{"compound": "pristine surface of amorphous InGaZnO4", "system": "surface Zn atom (bonded to 4 O; 1.8 Å below the adsorbate-free surface's top heavy atom) beside reacted AlMe2Cl (split into CH3AlCl (on O) and CH3 (on O)), coverage 0.86 per nm²", "method": "r2SCAN ΔSCF on r2SCAN+rVV10 geometries", "remark": "its lab check passed, but had no case like this; one small patch, and a learned potential made the glass; its calibration, in a metal, may not carry over; other products may be lower", "Zn 2p3/2 core-level binding energy (CLBE, from the surface's pre-adsorption vacuum level, aligned to one measured peak) [eV]": 1027.31}
{"compound": "hydroxylated (0001) surface of wurtzite ZnO with 5.6 bridging OH groups per nm²", "system": "surface Zn atom (bonded to 4 O; 1.2 Å below the adsorbate-free surface's top heavy atom; one of 3 alike) beside reacted AlMe2Cl (split into C2H6Al (on O) and Cl (on Zn)), coverage 0.92 per nm²", "method": "HSE06 ΔSCF on r2SCAN+rVV10 geometries", "remark": "its lab check passed, but had no case like this; the slab has an unscreened polarization field; the slab's own field lowers the top's lines by roughly 0.2 eV against the substrate's; its calibration, in a metal, may not carry over; other products may be lower", "Zn 2p3/2 core-level binding energy (CLBE, from the surface's pre-adsorption vacuum level, aligned to one measured peak) [eV]": 1024.60}
{"compound": "hydroxylated (0001) surface of α-Al2O3 with a bridging OH density of 15.3 nm⁻²", "system": "Zn atom (bonded to 2 C, and to O of the surface) of intact adsorbed ZnMe2, coverage 0.73 per nm²", "method": "r2SCAN ΔSCF on r2SCAN+rVV10 geometries", "remark": "its lab check passed, but had no case like this; its calibration, in a metal, may not carry over", "Zn 2p3/2 core-level binding energy (CLBE, from the surface's pre-adsorption vacuum level, aligned to one measured peak) [eV]": 1026.23}
{"compound": "hydroxylated monoclinic HfO2 (-111) facet with 2.3 terminal OH and 2.3 μ-OH groups per nm²", "system": "Zn atom (in C2H5Zn; bonded to C, and to 2 O of the surface) of the adsorbed product of the step O-H* + ZnEt2 → O-ZnEt* + C2H6, coverage 0.76 per nm²", "method": "HSE06 ΔSCF on r2SCAN+rVV10 geometries", "remark": "its lab check passed, but had no case like this; its calibration, in a metal, may not carry over; the product may have lower forms", "Zn 2p3/2 core-level binding energy (CLBE, from the surface's pre-adsorption vacuum level, aligned to one measured peak) [eV]": 1026.89}